Calculated properties

compound & case & method & remark & result \\
\hline
a-InGaZnO4 at a low density of 4.75 g/cm³ & O atom (neighbours Ga at 1.81 Å (which has 3 O), Ga at 1.89 Å (4 O), In at 2.20 Å (5 O); 3.29 Å from the defect) at an O vacancy (charge +1; the missing O was bonded to 2 In and 1 Ga; nearest metals In at 1.8 Å, Ga at 2.0 Å, Zn at 3.0 Å, In at 3.1 Å and Ga at 3.4 Å) & HSE06 on r2SCAN geometries & a learned potential made the glass; this form is never the stable one in HSE06 & integrated s spin density within the atom's PAW sphere 0.003 electrons; p contribution to the atom's net spin in its projector augmented-wave (PAW) sphere 0.059 electrons \\
amorphous phase of In-Ga-Zn-O with 5:1:6 cation stoichiometry & Zn atom (neighbours O at 1.94, 1.95, 1.96 and 2.21 Å; H at 1.78 Å; nearest metal Zn at 2.96 Å; 1.78 Å from the defect) at interstitial H (charge 0; as H on metal; nearest metals Zn at 1.8 Å, Zn at 1.8 Å, In at 2.1 Å, Zn at 2.9 Å and In at 3.5 Å) & r2SCAN & a learned potential made the glass; the structure isn't a minimum in HSE06; this form is never the stable one in HSE06 & integrated s spin density within the atom's PAW sphere -0.006 electrons; p contribution to the atom's net spin in its projector augmented-wave (PAW) sphere 0.003 electrons; l = 2 spin population in the atom's PAW augmentation sphere 0.047 electrons \\
amorphous InZnO_x (In/Zn = 1/2) & Zn atom (neighbours O at 2.02, 2.04, 2.07, 2.11 and 2.13 Å; nearest metal Zn at 2.81 Å; 3.73 Å from the defect) at interstitial H (charge 0; as H on metal; nearest metals Zn at 1.7 Å, In at 2.1 Å, In at 2.5 Å, Zn at 2.9 Å and Zn at 3.0 Å) & HSE06 on r2SCAN geometries & a learned potential made the glass; the structure isn't a minimum in HSE06; this form is never the stable one in HSE06 & integrated s spin density within the atom's PAW sphere -0.002 electrons; p contribution to the atom's net spin in its projector augmented-wave (PAW) sphere 0.000 electrons; l = 2 spin population in the atom's PAW augmentation sphere 0.004 electrons \\
amorphous phase of In-Ga-Zn-O with 2:1:3 cation stoichiometry & In atom (neighbours O at 2.05, 2.13, 2.20 and 2.20 Å; nearest metal Zn at 3.18 Å; 3.45 Å from the defect) with the most spin in its sphere at an O vacancy holding one H (charge 0; as H on metal; the missing O was bonded to 2 In and 1 Zn; nearest metals Zn at 1.8 Å, In at 2.1 Å, In at 2.3 Å, In at 3.4 Å and Zn at 3.4 Å) & HSE06 on r2SCAN geometries & a learned potential made the glass; it may ionize in a larger cell; this form is never the stable one in HSE06 & integrated s spin density within the atom's PAW sphere 0.063 electrons; p contribution to the atom's net spin in its projector augmented-wave (PAW) sphere 0.053 electrons; l = 2 spin population in the atom's PAW augmentation sphere 0.013 electrons \\
amorphous InGaO_x (In/Ga = 1/2) & Ga atom (neighbours O at 1.82, 1.83 and 1.84 Å; nearest metal Ga at 2.99 Å; 1.98 Å from the defect) with the most spin in its sphere at an O vacancy (charge +1; the missing O was bonded to 3 Ga; nearest metals Ga at 2.0 Å, Ga at 2.1 Å, Ga at 2.4 Å, Ga at 2.8 Å and Ga at 3.3 Å) & HSE06 on r2SCAN geometries & a learned potential made the glass; this form is never the stable one in HSE06 & integrated s spin density within the atom's PAW sphere 0.079 electrons; p contribution to the atom's net spin in its projector augmented-wave (PAW) sphere 0.087 electrons; l = 2 spin population in the atom's PAW augmentation sphere 0.012 electrons \\
amorphous GaZnO_x (Ga/Zn = 5/1) & O atom (neighbours Ga at 1.89 Å (which has 4 O), Ga at 1.90 Å (4 O), Ga at 2.10 Å (4 O); 3.03 Å from the defect) at an O vacancy (charge +1; the missing O was bonded to 3 Ga; nearest metals Ga at 1.5 Å, Ga at 1.9 Å, Ga at 2.2 Å, Ga at 3.2 Å and Ga at 3.6 Å) & HSE06 on r2SCAN geometries & a learned potential made the glass; this form is never the stable one in HSE06 & integrated s spin density within the atom's PAW sphere 0.009 electrons; p contribution to the atom's net spin in its projector augmented-wave (PAW) sphere 0.057 electrons \\
amorphous In-Zn oxide (In:Zn = 2:1) & H atom (neighbours Zn at 1.72 Å (which has 4 O); nearest O at 2.31 and 2.35 Å) with the most spin in its sphere at interstitial H (charge 0; as H on metal; nearest metals Zn at 1.7 Å, Zn at 2.4 Å, In at 2.8 Å, In at 3.1 Å and Zn at 3.2 Å) & LAK on r2SCAN geometries & a learned potential made the glass; the structure isn't a minimum in HSE06; this form is never the stable one in HSE06 & integrated s spin density within the atom's PAW sphere 0.249 electrons \\
amorphous InGaO_x (In/Ga = 1/5) & O atom (neighbours Ga at 1.86 Å (which has 3 O), Ga at 1.86 Å (4 O), Ga at 2.18 Å (4 O); 2.16 Å from the defect) at an O vacancy (charge +1; the missing O was bonded to 3 Ga; nearest metals Ga at 1.2 Å, Ga at 1.8 Å, Ga at 3.3 Å, Ga at 3.6 Å and Ga at 3.6 Å) & LAK on r2SCAN geometries & a learned potential made the glass; this form is never the stable one in HSE06 & integrated s spin density within the atom's PAW sphere 0.024 electrons; p contribution to the atom's net spin in its projector augmented-wave (PAW) sphere 0.089 electrons \\
amorphous Ga-Zn oxide (Ga:Zn = 1:1) & Zn atom (neighbours O at 1.95, 1.95 and 2.05 Å; nearest metal Ga at 2.64 Å; 4.6 Å from the defect) at an O vacancy holding one H (charge 0; as H on metal; the missing O was bonded to 2 Ga and 2 Zn; nearest metals Zn at 1.9 Å, Zn at 2.0 Å, Ga at 2.4 Å, Ga at 2.4 Å and Zn at 3.1 Å) & r2SCAN & a learned potential made the glass; this form is never the stable one in HSE06 & integrated s spin density within the atom's PAW sphere 0.042 electrons; p contribution to the atom's net spin in its projector augmented-wave (PAW) sphere 0.042 electrons; l = 2 spin population in the atom's PAW augmentation sphere 0.011 electrons \\
amorphous phase of In-Ga-Zn-O with 1:1:2 cation stoichiometry & O atom (neighbours Zn at 1.85 Å (which has 3 O), Ga at 1.88 Å (4 O), In at 2.27 Å (6 O); 3.18 Å from the defect) at an O vacancy (charge +1; the missing O was bonded to 1 In, 1 Ga and 2 Zn; nearest metals In at 1.6 Å, Zn at 2.3 Å, Zn at 2.5 Å, Ga at 2.7 Å and Zn at 3.5 Å) & LAK on r2SCAN geometries & a learned potential made the glass; this form is never the stable one in HSE06 & integrated s spin density within the atom's PAW sphere 0.002 electrons; p contribution to the atom's net spin in its projector augmented-wave (PAW) sphere 0.072 electrons \\
amorphous phase of In-Ga-Zn-O with 1:2:1 cation stoichiometry & Zn atom (neighbours O at 1.89, 1.89 and 1.91 Å; H at 1.86 Å; nearest metal Zn at 3.04 Å; 1.86 Å from the defect) at an O vacancy holding two H (charge +1; as H2; the missing O was bonded to 2 In, 1 Ga and 1 Zn; nearest metals Zn at 2.3 Å, In at 2.3 Å, In at 2.5 Å, Ga at 2.5 Å and In at 3.3 Å) & HSE06 on r2SCAN geometries & a learned potential made the glass; this form is never the stable one in HSE06 & integrated s spin density within the atom's PAW sphere 0.014 electrons; p contribution to the atom's net spin in its projector augmented-wave (PAW) sphere 0.030 electrons; l = 2 spin population in the atom's PAW augmentation sphere 0.012 electrons \\
amorphous GaZnO_x (Ga/Zn = 2/1) & O atom (neighbours Ga at 1.83 Å (which has 5 O), Ga at 1.83 Å (3 O), Zn at 1.97 Å (3 O); 2.46 Å from the defect) at an O vacancy holding two H (charge +1; as two H on metals; the missing O was bonded to 2 Ga and 1 Zn; nearest metals Zn at 1.8 Å, Ga at 1.9 Å, Ga at 2.2 Å, Ga at 3.0 Å and Ga at 3.3 Å) & r2SCAN & a learned potential made the glass; the structure isn't a minimum in HSE06; this form is never the stable one in HSE06 & integrated s spin density within the atom's PAW sphere 0.003 electrons; p contribution to the atom's net spin in its projector augmented-wave (PAW) sphere 0.043 electrons \\
amorphous phase of In-Ga-Zn-O with 4:1:1 cation stoichiometry & In atom (neighbours O at 2.05, 2.09 and 2.14 Å; nearest metal Zn at 3.14 Å; 1.86 Å from the defect) with the most spin in its sphere at an O vacancy holding one H (charge 0; as H on metal; the missing O was bonded to 1 In and 2 Ga; nearest metals In at 1.9 Å, Zn at 2.0 Å, In at 2.4 Å, In at 2.5 Å and Ga at 3.4 Å) & LAK on r2SCAN geometries & a learned potential made the glass; the structure isn't a minimum in HSE06; this form is never the stable one in HSE06 & integrated s spin density within the atom's PAW sphere 0.122 electrons; p contribution to the atom's net spin in its projector augmented-wave (PAW) sphere 0.102 electrons; l = 2 spin population in the atom's PAW augmentation sphere -0.005 electrons \\
amorphous phase of In-Ga-Zn-O with 2:3:1 cation stoichiometry & O atom (neighbours Ga at 1.88 Å (which has 4 O), Ga at 2.09 Å (3 O), Zn at 2.12 Å (5 O), In at 2.16 Å (4 O); 2.49 Å from the defect) at an O vacancy (charge +1; the missing O was bonded to 1 In and 2 Ga; nearest metals Ga at 1.7 Å, In at 2.1 Å, Ga at 2.3 Å, Ga at 3.2 Å and Ga at 3.7 Å) & r2SCAN & a learned potential made the glass; this form is never the stable one in HSE06 & integrated s spin density within the atom's PAW sphere 0.007 electrons; p contribution to the atom's net spin in its projector augmented-wave (PAW) sphere 0.038 electrons \\
amorphous phase of In-Ga-Zn-O with 1:3:2 cation stoichiometry & Zn atom (neighbours O at 1.95, 1.97, 1.99 and 2.16 Å; H at 1.75 Å; nearest metal Ga at 2.85 Å; 1.75 Å from the defect) at interstitial H (charge 0; as H on metal; nearest metals Zn at 1.7 Å, Ga at 2.8 Å, Ga at 2.8 Å, Zn at 3.0 Å and Zn at 3.1 Å) & HSE06 on r2SCAN geometries & a learned potential made the glass; the structure isn't a minimum in HSE06; this form is never the stable one in HSE06 & integrated s spin density within the atom's PAW sphere -0.007 electrons; p contribution to the atom's net spin in its projector augmented-wave (PAW) sphere 0.020 electrons; l = 2 spin population in the atom's PAW augmentation sphere 0.065 electrons \\
amorphous In-Zn oxide (In:Zn = 1:5) & O atom (neighbours Zn at 1.92 Å (which has 3 O), Zn at 1.95 Å (4 O), Zn at 1.97 Å (4 O), Zn at 2.11 Å (4 O); 3.3 Å from the defect) at an O vacancy holding one H (charge 0; as H on metal; the missing O was bonded to 2 In and 1 Zn; nearest metals In at 2.3 Å, Zn at 2.5 Å, Zn at 2.6 Å, In at 2.7 Å and In at 2.8 Å) & LAK on r2SCAN geometries & a learned potential made the glass; the structure isn't a minimum in HSE06; this form is never the stable one in HSE06 & integrated s spin density within the atom's PAW sphere 0.003 electrons; p contribution to the atom's net spin in its projector augmented-wave (PAW) sphere 0.049 electrons \\
amorphous phase of In-Ga-Zn-O with 1:3:6 cation stoichiometry & Ga atom (neighbours O at 1.91, 1.92 and 1.93 Å; H at 1.73 Å; nearest metal Zn at 2.61 Å; 1.73 Å from the defect) with the most spin in its sphere at an O vacancy holding one H (charge 0; as H on metal; the missing O was bonded to 2 Ga and 1 Zn; nearest metals Ga at 1.8 Å, Zn at 2.0 Å, Ga at 2.4 Å, Zn at 2.5 Å and Zn at 3.1 Å) & HSE06 on r2SCAN geometries & a learned potential made the glass; it may ionize in a larger cell; this form is never the stable one in HSE06 & integrated s spin density within the atom's PAW sphere 0.060 electrons; p contribution to the atom's net spin in its projector augmented-wave (PAW) sphere 0.084 electrons; l = 2 spin population in the atom's PAW augmentation sphere 0.018 electrons \\
amorphous phase of In-Ga-Zn-O with 2:1:2 cation stoichiometry & In atom (neighbours O at 2.09, 2.11, 2.13, 2.16 and 2.19 Å; nearest metal Zn at 3.03 Å; 4.77 Å from the defect) at an O vacancy (charge +1; the missing O was bonded to 2 Ga and 1 Zn; nearest metals Ga at 1.7 Å, Zn at 2.0 Å, Ga at 2.3 Å, Zn at 3.0 Å and In at 3.1 Å) & r2SCAN & a learned potential made the glass; it may ionize in a larger cell; this form is never the stable one in HSE06 & integrated s spin density within the atom's PAW sphere 0.007 electrons; p contribution to the atom's net spin in its projector augmented-wave (PAW) sphere 0.003 electrons; l = 2 spin population in the atom's PAW augmentation sphere 0.001 electrons \\
amorphous In-Ga-Zn oxide (In:Ga:Zn = 2:1:1) & In atom (neighbours O at 2.10, 2.11, 2.12, 2.18 and 2.19 Å; nearest metal In at 3.07 Å; 4.87 Å from the defect) at an O vacancy (charge +1; the missing O was bonded to 2 In and 2 Zn; nearest metals In at 2.1 Å, Zn at 2.2 Å, In at 2.3 Å, Zn at 2.5 Å and Zn at 3.5 Å) & HSE06 on r2SCAN geometries & a learned potential made the glass; it may ionize in a larger cell; this form is never the stable one in HSE06 & integrated s spin density within the atom's PAW sphere 0.002 electrons; p contribution to the atom's net spin in its projector augmented-wave (PAW) sphere 0.001 electrons; l = 2 spin population in the atom's PAW augmentation sphere 0.000 electrons \\
amorphous InZnO_x (In/Zn = 5/1) & Zn atom (neighbours O at 1.94, 2.03 and 2.07 Å; H at 1.72 and 1.77 Å; nearest metal Zn at 2.82 Å; 1.72 Å from the defect) at an O vacancy holding two H (charge +1; as two H on metals; the missing O was bonded to 4 In and 1 Zn; nearest metals Zn at 1.9 Å, In at 2.4 Å, In at 2.6 Å, In at 2.8 Å and In at 2.8 Å) & HSE06 on r2SCAN geometries & a learned potential made the glass; the structure isn't a minimum in HSE06; this form is never the stable one in HSE06 & integrated s spin density within the atom's PAW sphere -0.013 electrons; p contribution to the atom's net spin in its projector augmented-wave (PAW) sphere -0.004 electrons; l = 2 spin population in the atom's PAW augmentation sphere 0.061 electrons \\
amorphous phase of In-Ga-Zn-O with 3:1:1 cation stoichiometry & H atom (neighbours Ga at 1.58 Å (which has 3 O), In at 2.23 Å (4 O); nearest O at 2.29 and 2.47 Å) at an O vacancy holding one H (charge 0; as H on metal; the missing O was bonded to 2 In, 1 Ga and 1 Zn; nearest metals In at 2.0 Å, In at 2.1 Å, In at 2.5 Å, Zn at 2.6 Å and Ga at 3.2 Å) & LAK on r2SCAN geometries & a learned potential made the glass; this form is never the stable one in HSE06 & integrated s spin density within the atom's PAW sphere 0.012 electrons \\
amorphous In-Ga oxide (In:Ga = 1:1) & O atom (neighbours Ga at 1.94 Å (which has 5 O), In at 2.10 Å (4 O), In at 2.24 Å (6 O), In at 2.27 Å (6 O); 3.38 Å from the defect) at an O vacancy (charge +1; the missing O was bonded to 1 In and 2 Ga; nearest metals Ga at 1.7 Å, In at 1.9 Å, Ga at 2.5 Å, Ga at 3.3 Å and In at 3.4 Å) & LAK on r2SCAN geometries & a learned potential made the glass; this form is never the stable one in HSE06 & integrated s spin density within the atom's PAW sphere 0.003 electrons; p contribution to the atom's net spin in its projector augmented-wave (PAW) sphere 0.048 electrons \\
Ga2O3 with an amorphous structure & Ga atom (neighbours O at 1.82, 1.84, 1.88 and 1.88 Å; nearest metal Ga at 3.11 Å; 4.18 Å from the defect) at an O vacancy (charge +1; the missing O was bonded to 3 Ga; nearest metals Ga at 1.7 Å, Ga at 2.5 Å, Ga at 2.6 Å, Ga at 3.6 Å and Ga at 3.6 Å) & LAK on r2SCAN geometries & a learned potential made the glass; this form is never the stable one in HSE06 & integrated s spin density within the atom's PAW sphere 0.004 electrons; p contribution to the atom's net spin in its projector augmented-wave (PAW) sphere 0.003 electrons; l = 2 spin population in the atom's PAW augmentation sphere 0.001 electrons \\
amorphous InGaO_x (In/Ga = 3/1) & In atom (neighbours O at 2.04, 2.06, 2.12, 2.19 and 2.32 Å; nearest metal In at 3.26 Å; 6.12 Å from the defect) at an O vacancy holding one H (charge 0; as H on metal; the missing O was bonded to 2 In and 2 Ga; nearest metals Ga at 2.0 Å, In at 2.3 Å, Ga at 2.4 Å, In at 2.4 Å and Ga at 3.4 Å) & HSE06 on r2SCAN geometries & a learned potential made the glass; it may ionize in a larger cell; this form is never the stable one in HSE06 & integrated s spin density within the atom's PAW sphere 0.004 electrons; p contribution to the atom's net spin in its projector augmented-wave (PAW) sphere 0.002 electrons; l = 2 spin population in the atom's PAW augmentation sphere 0.001 electrons \\
amorphous GaZnO_x (Ga/Zn = 1/2) & Ga atom (neighbours O at 1.85, 1.87 and 1.95 Å; nearest metal Zn at 2.81 Å; 1.97 Å from the defect) with the most spin in its sphere at an O vacancy holding one H (charge 0; as H on metal; the missing O was bonded to 2 Ga and 1 Zn; nearest metals Zn at 1.9 Å, Ga at 2.0 Å, Ga at 2.0 Å, Zn at 2.5 Å and Ga at 3.3 Å) & LAK on r2SCAN geometries & a learned potential made the glass; it may ionize in a larger cell; this form is never the stable one in HSE06 & integrated s spin density within the atom's PAW sphere 0.125 electrons; p contribution to the atom's net spin in its projector augmented-wave (PAW) sphere 0.111 electrons; l = 2 spin population in the atom's PAW augmentation sphere 0.010 electrons \\
amorphous GaZnO_x (Ga/Zn = 1/5) & Zn atom (neighbours O at 1.87, 1.91 and 2.00 Å; nearest metal Zn at 2.87 Å; 4.93 Å from the defect) at an O vacancy holding one H (charge 0; as H on metal; the missing O was bonded to 4 Zn; nearest metals Zn at 1.8 Å, Zn at 1.8 Å, Zn at 2.2 Å, Zn at 2.7 Å and Zn at 3.3 Å) & LAK on r2SCAN geometries & a learned potential made the glass; it may ionize in a larger cell; this form is never the stable one in HSE06 & integrated s spin density within the atom's PAW sphere 0.003 electrons; p contribution to the atom's net spin in its projector augmented-wave (PAW) sphere 0.001 electrons; l = 2 spin population in the atom's PAW augmentation sphere 0.001 electrons \\